magnesium nickel oxide Mg10Ni3O16 (space group Pmmn); HSE06; net spin moment: 0.00 Bohr magnetons per atom